Calculated properties

Al1 N1, Si_Al-B_Al, charge 0, spin 1/2, about C1 symmetry, nucleus: Al with 4 N at 1.88 to 1.93 Å, 2.48 Å from the atom with the most spin
functional: r2SCAN on HSE06 geometries
remark: the isotropic part lacks core polarization
²⁷Al Fermi contact coupling A_iso: -12.1 MHz
axial part b of the aluminum-27 hyperfine interaction (A∥ = A_iso + 2b): 5.49 MHz

alpha-Al2O3 (R-3c), Y_Al-C_O, charge 0, spin 1, about C1 symmetry, nucleus: Al with 5 O at 1.86 to 1.99 Å and 1 C at 1.96 Å, 1.96 Å from the atom with the most spin
functional: hybrid DFT (HSE06)
remark: the isotropic part lacks core polarization
²⁷Al Fermi contact coupling A_iso: 19.4 MHz
axial part b of the aluminum-27 hyperfine interaction (A∥ = A_iso + 2b): 4.75 MHz